DFT results

Crystal  System  Theory  Remark  Shortest edge length of the pseudo-cubic unit cell [Å]  Intermediate-length cell edge in the pseudocubic setting [Å]  Maximum pseudocubic lattice parameter [Å]
antipolar orthorhombic (Pbca) Hf0.5Zr0.5O2 with Zn on 3.12% of the cation sites and W on 3.12% of the cation sites  stress-free, one quasi-random Hf15Zr15ZnWO64 cell  DFT (LDA)  not checked against measurements  4.960  5.011  5.182
antipolar orthorhombic (Pbca) Hf0.5Zr0.5O2 with La on 12.5% of the cation sites and Mo on 6.25% of the cation sites  stress-free, one quasi-random Hf13Zr13La4Mo2O64 cell  r2SCAN+rVV10  not checked against measurements  5.099  5.140  5.301